First-principles data

With r²SCAN, we obtain for ZnMoNb$_6$ in No. 139 a density ρ of 8.627 g/cm3, an avg. NN distance r$_{NN}$ of 2.815 Å, an a-axis length of 4.623 Å, a lattice parameter c of 12.95 Å and an average distance from the Mo site to its 8 nearest neighbors of 2.809 Å.
Calculations on HfCdO$_3$ in No. 63 with r²SCAN yield an a-axis length of 3.133 Å, a b lattice parameter of 10.17 Å, a lattice parameter c of 7.692 Å, a density ρ of 9.185 g/cm3, an avg. NN distance r$_{NN}$ of 2.132 Å and a mean separation ⟨d⟩ between cadmium and its 8 closest neighbors of 2.487 Å.
Calculations on Fe$_2$GaV in No. 123 with r2SCAN-L yield a density of states N(E) averaged over approximately E$_F$ ± 0.2 eV of 0.196 states/eV per atom and an average v$_F$ of 2.253 10⁵ m/s.
Calculations on LiBaAs in P4/nmm with DFT-LDA yield a theoretical E$_g$ (direct) of 0.184 eV.
Calculations on TiZr$_2$Al in No. 123 with TPSS (remark: doubtful: it includes the strain energy of another functional's geometry) yield a formation enthalpy of -0.19 eV per atom.
With DFT-LDA, we obtain for TaW2Ga in P4/mmm (on the lattice of TaV2Ga) a theoretical E$_g$ of 0.00 eV.
With GGA-PBEsol, we obtain for ordered Mg$_{0.6}$Hg$_{0.4}$Te in No. 160 (P = 4 GPa) (remark: without LO-TO splitting) a top zone-centre optical mode of 294 cm⁻¹.
Calculations on Au$_4$ScZr$_3$ in No. 107 with HSE yield a mean atomic volume of 19.8 Å^3/atom.
With HSE, we obtain for CdCa$_2$O$_3$ in No. 71 a theoretical E$_g$ (direct) of 4.056 eV.
With r²SCAN, we obtain for W$_3$Ti$_2$ in No. 166 a density of states N(E) averaged over approximately E$_F$ ± 0.2 eV of 1.066 states/eV per atom.
Calculations on Cd4SnSe5 in I4/mmm (+2% uniaxial strain along [110]) with PET-MAD-S 1.6 (machine-learned potential) (remark: without LO-TO splitting) yield a top zone-centre optical mode of 168 cm⁻¹.
With r2SCAN+SOC, we obtain for Y4Au3Cd in P4/mmm a density of states N(E) averaged over approximately E$_F$ ± 0.2 eV of 0.548 states/eV per atom.
Calculations on NbTi$_2$HfN$_4$ in No. 156 with HSE (remark: doubtful: it includes the strain energy of another functional's geometry) yield a formation enthalpy of -1.58 eV per atom.
Calculations on AlSnMn in No. 131 (lattice parameters set to MnGaAl values) with v2-sregTM yield a net magnetic moment μ of 0.49 Bohr magnetons per atom.
Calculations on AgBaSi$_6$ in No. 123 (lattice parameters set to BaAgGa$_6$ values) with r²SCAN (remark: doubtful) yield a density of states N(E) averaged over approximately E$_F$ ± 0.2 eV of 0.427 states/eV per atom.
With GGA-PBEsol, we obtain for Rh$_7$Ti in No. 225 (remark: without LO-TO splitting) a top zone-centre optical mode of 267 cm⁻¹.
Calculations on VTi$_3$Zr$_2$C$_6$ in No. 123 with r²SCAN yield a density of states N(E) averaged over approximately E$_F$ ± 0.4 eV of 0.271 states/eV per atom.
With BEEF-vdW, we obtain for RuCrNbTa in No. 99 a formation enthalpy of -0.25 eV per atom.
Calculations on TaRhNi4 in F-43m (+0.75% biaxial strain in the (001) plane) with SevenNet-0 (machine-learned potential) yield a mean atomic volume of 12.3 Å^3/atom.
Calculations on ordered Cd$_{0.5}$Hg$_{0.5}$BeTe$_2$ in No. 156 with HSE yield a min. optical phonon freq. at Γ (imag. as negative) of 21.97 cm⁻¹.
With PET-OMAD-S (machine-learned potential), we obtain for Cd3Cu in Pmm2 a formation enthalpy of 0.05 eV per atom.
With BEEF-vdW, we obtain for NiCdSrK$_2$S$_4$ in No. 8 (remark: doubtful: it includes the strain energy of another functional's geometry) a formation enthalpy of -1.06 eV per atom.
With rMS-RPBEl, we obtain for VCa$_2$O$_4$ in No. 139 a density of states N(E) averaged over approximately E$_F$ ± 0.2 eV of 0.293 states/eV per atom, a DOS spin polarization near E$_F$ of 95.10 % and a largest local magnetic moment (spin contribution) of 0.981 μ_B.
With HSE06+D3(BJ), we obtain for Ti$_2$CCl$_2$ MXene a min. optical phonon freq. at Γ (imag. as negative) of 154.4 cm⁻¹.